Calculated properties

* hexagonal Y$_2$LuScO$_6$ (P$\bar{6}$m2, #187), neutral V$_{Y}$, 30-site supercell: GGA-PBEsol M$_{tot}$ per cell 2.945 μ_B, maximum local spin moment 0.398 μ_B
* orthorhombic Fe$_5$Ir (1 0 0) surface (Cmmm, #65), 4.0-Å-thick slab: HISS computed band-gap energy 0.0 eV
* Y4Cu2ZnGa (R-3m), Ge substituting for Ga, 1 in 4: r²SCAN electronic density of states near the Fermi level (within about 0.4 eV) 0.686 states/eV per atom
* tetragonal V$_4$Mo$_5$ (1 1 0) surface (I4/mmm, #139), 19.4-Å-thick slab: r²SCAN electron work function 4.7 eV
* diarsenic tritelluride, neutral As$_{Te}$ (6-fold site) in a sheet, 35-site supercell: r²SCAN (remark: doubtful: the cells may differ in a second way, such as a distortion that only some of them made, so their differences needn't come from the stated change) geometric thickness (center to center of the outermost atoms) 7.144 Å, average displacement of first-nearest-neighbor atoms away from the defect site -0.074 Å, maximum host-atom displacement 0.430 Å
* geikielite (MgTiO3) (R-3), Zn substituting for Ti, 1 in 8: r²SCAN lattice parameter a 5.056 Å, unit-cell parameter c 13.89 Å, mean distance between the dopant and its 6 nearest neighbours 2.036 Å, change in cell volume per atom 0.271 %
* SrPdP (I41md), (100) surface, 8.4 Å film: HSE06 (remark: doubtful: it includes the strain energy of another functional's geometry) E$_{surf}$ 1.0 J/m²
* PtPd2Te6 (P-3m1), neutral C interstitial, 36-atom cell: rev-vdW-DF2 electronic density of states near the Fermi level (within about 0.4 eV) 0.429 states/eV per atom
* monoclinic Mo$_3$Re$_2$S$_{10}$ (Cm, #8), nanosheet, 2 monolayers: r²SCAN+D3(BJ) energy of cleavage 0.5 J/m²
* trigonal Ir$_2$HgO$_6$ (P$\bar{3}$1m, #162), neutral Hg$_{Ir}$, 27-site supercell: v2-sregTM electronic density of states near the Fermi level (within about 0.4 eV) 0.707 states/eV per atom, M$_{tot}$ per cell 0.030 μ_B, maximum local spin moment 0.014 μ_B
* orthorhombic WPt$_3$ (0 0 1) surface (Pmmn, #59), 9.7-Å-thick slab: AM05 (remark: doubtful: it includes the strain energy of another functional's geometry) E$_{surf}$ 2.3 J/m²
* CaPd2Au4 (I4/mmm): HSE06 cell volume per atom 19 Å3/atom